Simulation summary

| Compound | Symmetry | Case | Method | Remark | Result |
|---|---|---|---|---|---|
| half-Heusler ErAuSn | - | conduction electrons | HSE | - | thermopower S with 1e+18 carriers/cm³ at 600 K -11 uV/K; thermopower S with 1e+19 carriers/cm³ at 600 K -108 uV/K; thermopower S with 1e+20 carriers/cm³ at 600 K -197 uV/K; thermopower S with 1e+21 carriers/cm³ at 600 K -60 uV/K |
| stannite Cu2HgSnS4 | - | - | r2SCAN + spin-orbit coupling | The undoped crystal's own electrons and holes change the coefficient by 10 μV/K or more up to 10¹⁹ per cm³ at 300 K, up to 10²⁰ at 600 K and up to 10²⁰ at 900 K, and the second set's often at heavier doping and lower temperature too. Those values, of which some even have their sign reversed, hang on the gap, and on giving electrons and holes the same relaxation time. r2SCAN usually makes a gap too narrow. HSE06 gives these bands a gap of 0.70 eV | thermoelectric power of the undoped crystal parallel to the a axis at 300 K -60 uV/K; thermoelectric power of the undoped crystal parallel to the a axis at 600 K -43 uV/K; thermoelectric power of the undoped crystal parallel to the a axis at 900 K -37 uV/K; undoped thermopower at 300 K with ∇T along c -75 uV/K; undoped thermopower at 600 K with ∇T along c -63 uV/K; undoped thermopower at 900 K with ∇T along c -61 uV/K |
| Sc4V2O9 | P-3c1 | - | r2SCAN+U and HSE06 | - | ε_inf 4.42; ionic permittivity 20.7; refraction index 2.10; n_max − n_min 0.072; reflectance R (hν < E_g) 0.126; electronic polarizability volume 21.3 Å³ per formula unit |
| Ba3MnSb2O6 | P-3m1, #164 | - | r2SCAN+U | - | ΔE_f -2.2 eV atom⁻¹ |
| SrCl2·2H2O | C2/c, #15 | mobile holes (h⁺) | HSE06 + spin-orbit coupling | - | thermopower S with 1e+18 carriers/cm³ at 900 K 772 uV/K; thermopower S with 1e+19 carriers/cm³ at 900 K 573 uV/K; thermopower S with 1e+20 carriers/cm³ at 900 K 376 uV/K; thermopower S with 1e+21 carriers/cm³ at 900 K 181 uV/K |
| indium monosulfide (InS) | P6_3/mmc, #194 | at 600 K | r2SCAN+rVV10 | - | ω at 50% κ_ph accumulation (100 nm grains) 57 cm-1; ω at 90% κ_ph accumulation (100 nm grains) 96 cm-1 |
| BiSnBS4 | P21 | - | r2SCAN+rVV10 | - | average second-order on-site IFC of Bi atoms 122 N/m; average second-order on-site IFC of Sn atoms 73 N/m; average second-order on-site IFC of B atoms 313 N/m; average second-order on-site IFC of S atoms 151 N/m |
| CuHgInTe3 | Cm | electrons | HSE06 + spin-orbit coupling | - | thermopower S with 1e+18 carriers/cm³ at 600 K -209 uV/K; thermopower S with 1e+19 carriers/cm³ at 600 K -89 uV/K |